SrIrO$_{3}$ (space group Pnma) (ISPIN = 1) was studied in DFT-r2SCAN, where its volume equals 13.6 Å3/atom.